First-principles data

With r2SCAN+SOC, we obtain for orthorhombic SnBaS3 in Cmcm a harmonic mean of the directional hole effective masses of 0.571 m_0.
Calculations on CdZnGeSe4 in I-4 (-4.5% biaxial strain in the (001) plane) with PBEsol (remark: doubtful) yield a harmonic mean of the directional hole effective masses of 0.538 m_0.